Simulation summary

[rev-vdW-DF2] Mo(CO)2* → Mo(CO)* + CO* on Mo(110) precovered with 11.6 C atoms/nm², A = 1.12 nm² (remark: this method missed its lab check on clean surfaces' barriers; the surface itself rearranges; the layer rearranges into a lower form than its reference; the layer has a lower arrangement that the search missed; counts from the reactant's rearranged layer; the search may have missed a lower arrangement of the layer; may include a further rebuilding of the surface): activation barrier from the adsorbed reactant = 1.27 eV, reverse activation barrier from the separately adsorbed products = 0.78 eV
[RPBE//rev-vdW-DF2] the reaction CH2CH* → C2H2* + H* on Rh(100): activation barrier from the adsorbed reactant = 0.12 eV
[RPBE//rev-vdW-DF2] dissociation of adsorbed Al(CH3) into adsorbed Al and adsorbed CH3 on Al-terminated NiAl(100) (remark: only an estimate, as no saddle converged): activation barrier from the adsorbed reactant = 1.11 eV
[RPBE//rev-vdW-DF2] reaction Ti(N(CH3)2)3(Cp)* → Ti(cyclo[CCHCHCHCH])(N(CH3)2)3* + H* on Si-terminated C54-TiSi2(111) precovered with 8.8 Cl per nm², A = 1.82 nm² (remark: the surface itself rearranges; the layer rearranges into a lower form than its reference; an adsorbed state may be short-lived; counts from the reactant's rearranged layer; the top may be too high, as its layer is in a higher form than the reactant's; may include a further rebuilding of the surface; the reactant is unbound in this method, so this means little): activation barrier from the adsorbed reactant = 3.47 eV
[optB88-vdW//rev-vdW-DF2] reaction Al(CH3)2Cl* → Al(CH3)Cl* + CH3* on Al/Sc-terminated Al3Sc(111) precovered with 2.5 (MeCp) per nm², A = 2.03 nm² (remark: the same calculation in rev-vdW-DF2 missed its lab check on clean surfaces' barriers; the surface itself rearranges; the layer rearranges into a higher form than its reference, and a lower one may exist; may include a further rebuilding of the surface): activation barrier from the adsorbed reactant = 0.62 eV
[rev-vdW-DF2] the reaction Al(C2H5)3* → Al(C2H5)2* + C2H5* on Al-terminated RuAl(100) precovered with 11.2 F per nm², 1.07 nm² cell (remark: this method missed its lab check on clean surfaces' barriers; the layer rearranges into a higher form than its reference, and a lower one may exist; it may split as it lands): activation barrier from the adsorbed reactant = 0.08 eV
[rev-vdW-DF2] reaction Ru(cymene)(chd)* → Ru(chd)* + cymene* on Ru(10-11), chd: 1,3-cyclohexadiene, cymene: p-cymene (remark: this method missed its lab check; the program warned about an electronic state; the path may rise further; only an estimate, as no saddle converged): activation barrier from the adsorbed reactant = 1.36 eV, energy of the transition state relative to the gas-phase reactant = -0.63 eV
[rev-vdW-DF2] decomposition of adsorbed Ta(CH3O)(NH3) to adsorbed Ta(CH3O)(NH2) and adsorbed H on the nitrogen-terminated (10-11) face of ε-TaN (remark: this method missed its lab check): activation barrier from the adsorbed reactant = 0.51 eV
[RPBE//rev-vdW-DF2] reaction TiBr4* → TiBr3* + Br* on Al-terminated γ-TiAl(110) precovered with 6.6 C2H5 per nm², A = 1.37 nm² (remark: the surface itself rearranges; may include the slab's own magnetism; the program warned about an electronic state; the barrier may be too high, as the path starts above the reactants' lowest state; the layer rearranges into a higher form than its reference, and a lower one may exist; may include a further rebuilding of the surface; the reactant is unbound in this method, so this means little): activation barrier from the adsorbed reactant = 2.98 eV
[r2SCAN+rVV10//rev-vdW-DF2] Ni(CH2CHCH2)2* → Ni(CH2CHCH2)* + CH2CHCH2* on the Ni/Si-terminated NiSi(111) surface with 7.8 preadsorbed Ni atoms/nm², A = 1.16 nm² (remark: the same calculation in rev-vdW-DF2 missed its lab check on clean surfaces' barriers; an adsorbed state may be short-lived; the barrier may be far too high, as the path may not begin at the reactant's lowest pose): activation barrier from the adsorbed reactant = 0.52 eV
[RPBE//rev-vdW-DF2] TaF5(ads) → TaF4(ads) + F(ads) on TaSi2(10-12) (Si termination, Si precoverage 15.7 nm⁻²), A = 1.53 nm² (remark: the surface itself rearranges; the layer rearranges into a lower form than its reference; an adsorbed state may be short-lived; the layer has a lower arrangement that the search missed; the layer is metastable): activation barrier from the adsorbed reactant = 0.19 eV
[rev-vdW-DF2] the reaction CH3OH* → CH3* + OH* on Ir(111) precovered with 2.9 PF3 per nm², 1.03 nm² cell (remark: this method missed its lab check on clean surfaces' barriers): activation barrier from the adsorbed reactant = 1.95 eV, reverse activation barrier from the separately adsorbed products = 1.97 eV, energy of the transition state relative to the gas-phase reactant = 1.20 eV, energy of the transition state less that on the clean surface, both relative to the gas = -0.25 eV